DFT results

| compound | space group | system | functional | result | observed |
|---|---|---|---|---|---|
| half-Heusler LuNiBi | - | - | HSE06 with spin-orbit coupling | HSE06 band gap including spin–orbit coupling 0.08 eV; signed inversion gap at the HSE06 level (positive if normal, negative if inverted) 0.67 eV | - |
| Cs₂In₂Sb₂I | Immm, orthorhombic | - | r²SCAN+rVV10 | density 5.05 g/cm3; energy relative to competing phases 24 meV/atom; cohesive energy (E_coh) 2.77 eV per atom; Fermi-level density of states 0.10 per eV per atom | - |
| CaSnSe2 | I41/amd | - | HSE06 | calculated direct band gap 1.00 eV; density 4.87 g/cm3 | - |
| K₂Hg₂Cd₄TeSe₆ | P4₂nm, tetragonal | - | HSE06 | formation energy per atom -0.75 eV per atom | - |
| CaMg5Ta2O2N6 | Pc | - | r2SCAN | maximum thickness-shear mode (TSM) coupling k² 62.5 %; max. clamped-film piezoelectric constant e31,f 7.07 C/m2; (e31,f²/ε)_max 103.1 GPa | - |
| alpha-NbO₂ | - | - | HSE06 | calculated bandgap energy 1.50 eV | band gap = 0.88 eV |
| NaSbP2S6 | P21 | (001) surface | r2SCAN | surface energy γ 0.16 J/m2 | - |
| InN | Pbam, orthorhombic | temperature: 300 | Boltzmann equation in PET-MAD, on a structure that the potential relaxed and DFT didn't | mode-averaged relative phonon linewidth ⟨Γ/ω⟩ (MLFF + BTE, 300 K) 0.36 %; off-diagonal share of the lattice thermal conductivity at 300 K in an MLIP-based BTE calculation 0.29 %; fractional four-phonon scattering rate Γ_4/Γ_tot of heat-carrying phonons at 300 K from the Boltzmann transport equation (BTE) using an ML interatomic potential 6.6 %; mean free path above which phonons carry half of the heat at 300 K (Boltzmann transport, machine-learned potential) 263.7 nm | - |
| MgHf₅N₆ | C2/m, monoclinic | (131) surface | r2SCAN | work function Φ 1.94 eV | - |
| TmMgS₂ | Fd3̄m, cubic | (211) surface | r2SCAN | surface energy γ 0.67 J/m2 | - |
| Bi₂TiO₅ | Cmc2₁, orthorhombic | carriers: electrons | HSE06 with spin-orbit coupling where it matters, at 300 K | conduction-band DOS effective mass from HSE06 0.53 m_0 | - |
| KNaEuNbO5 | P4/nmm | - | HSE06 | MFP below which phonons contribute 50% of κ_lat at 300 K (HSE06, BTE) 25.9 nm; relative contribution of four-phonon processes to the scattering of heat-carrying modes at 300 K, from the Boltzmann transport equation with HSE06 11.6 % | - |